According to r2SCAN, Y at the Σ9 (221)[1-10] symmetric tilt grain boundary in bcc Mo (one solute atom per 0.89 nm²) (remark: not checked against measurements) has a free-surface segregation energy from a substitutional site in bulk Mo (negative if bound) (solute at its most stable site on either fracture surface) of -3.64 eV.